GaN₂Y (P3m1), ε_biax = -2.25% in the (11-20) plane / GW (G₀W₀@PBE) / calculated smallest direct gap 1.643 eV